Computed values

| crystal | space group | system | theory | result |
|---|---|---|---|---|
| ordered Sr0.5Ca0.5S0.5Se0.5 | #160 | - | r2SCAN+D3(BJ)-ATM | static dielectric constant 10.5 |
| Cr3 Sb8 W1 | #89 | - | DFT (r2SCAN) | density of states within about 0.4 eV of the Fermi level 0.509 states/eV per atom; spin polarisation near the Fermi level 24.24 %; highest zone-centre vibration of the computed cell 201.0 cm⁻¹; largest spin moment on one atom 3.883 μB; energy of mixing from CrSb2 and WSb2 in the I4/mcm structure -29.71 meV/atom |
| Ba | Im-3m | -1.5% biaxial strain in the (001) plane | DFT (PBEsol) | density of states within about 0.2 eV of the Fermi level 1.286 states/eV per atom; mean Fermi velocity 3.807 10⁵ m/s; Drude plasma energy (mean over directions) 3.050 eV; Drude plasma energy (in the basal plane) 3.027 eV; Drude plasma energy (along c) 3.095 eV; resistivity times mean free path, ρλ (mean over directions) 22.60 10⁻¹⁶ Ω m² |
| HP3-SiS2 | - | uniaxial strain ∥ [110]: +1.5% | DFT (r2SCAN) | energy relative to the unstrained cell 0.410 meV/atom; uniaxial stress, positive in tension 0.448 GPa |